Compound; Space group; System; Functional; Superconducting temperature by anisotropic Eliashberg theory in r2SCAN, with any correction for spin-orbit coupling [K]
La₅Ru₂; #15; -; anisotropic Eliashberg theory in r²SCAN; 3.7
CaMg₄Ga₂; #136; -; anisotropic Eliashberg theory in r²SCAN; 1.7
NdRh₃B₂; #191; -; anisotropic Eliashberg theory in r²SCAN; 4.8
Ca₂YO₃; #71; -; anisotropic Eliashberg theory in r²SCAN; 0.6
C16 Zr2Ni; I4/mcm; spin-orbit: if heavy; anisotropic Eliashberg theory in r²SCAN; 5.2
hexagonal Pd₂Ge; #189; -; anisotropic Eliashberg theory in r²SCAN; 0.0
Y₃MgO; #221; -; anisotropic Eliashberg theory in r²SCAN; 0.0
B2 ZrRu; -; -; anisotropic Eliashberg theory in r²SCAN; 0.0
YMoB₃; #11; -; anisotropic Eliashberg theory in r²SCAN; 0.0
Rh3In2S2; R-3m; -; anisotropic Eliashberg theory in r²SCAN; 0.6
Zr4CuGe; I422; -; anisotropic Eliashberg theory in r²SCAN; 7.2
CsCl-type RuAl; -; -; anisotropic Eliashberg theory in r²SCAN; 0.3
Cu₃AsS₄; #215; -; anisotropic Eliashberg theory in r²SCAN; 0.0
La2Zn15Al2; R-3m; -; anisotropic Eliashberg theory in r²SCAN; 0.0
Sc₃Zr₃N₄; #12; -; anisotropic Eliashberg theory in r²SCAN; 1.8
Nb3GaC2; P63/mmc; -; anisotropic Eliashberg theory in r²SCAN; 3.1
SrPd₅; #191; -; anisotropic Eliashberg theory in r²SCAN; 0.2
CsCl-type YIn; -; -; anisotropic Eliashberg theory in r²SCAN; 0.0
Nb₂S; #129; -; anisotropic Eliashberg theory in r²SCAN; 11.0
MoZn3; Pm-3m; -; anisotropic Eliashberg theory in r²SCAN; 0.0
Ba₂Cd₆Ge₃; #189; -; anisotropic Eliashberg theory in r²SCAN; 0.3
Nb₄SiC₃; #194; -; anisotropic Eliashberg theory in r²SCAN; 11.0
Sc₂Zn₁₅Al₂; #166; -; anisotropic Eliashberg theory in r²SCAN; 0.0
Y2AlS; Cmcm; -; anisotropic Eliashberg theory in r²SCAN; 0.7
Rh₂Zn₃; #83; -; anisotropic Eliashberg theory in r²SCAN; 0.0
CsCl-type LaIn; -; -; anisotropic Eliashberg theory in r²SCAN; 0.0
AlB2-type ScB₂; #191; -; anisotropic Eliashberg theory in r²SCAN; 0.2
Ni₅Si₃; #193; -; anisotropic Eliashberg theory in r²SCAN; 0.0
Ti6ON2; P-31m; -; anisotropic Eliashberg theory in r²SCAN; 0.8
Sc₄ZrN₄; #87; -; anisotropic Eliashberg theory in r²SCAN; 0.0
Pd₂CuBe; #123; -; anisotropic Eliashberg theory in r²SCAN; 0.0
BaRu₂Ge₂; #70; -; anisotropic Eliashberg theory in r²SCAN; 0.0